Calculated properties

orthorhombic LaTi₄N₆ (space group Cmcm)
functional: DFT (r2SCAN)
volume: 11.0 Å³/atom